Simulation summary

## Hf3AlN (No. 63), In at the Al position (In_Al), 1 in 6
N12 results
remark: doubtful: the cell isn't fully relaxed
energy of substitution: 0.48 eV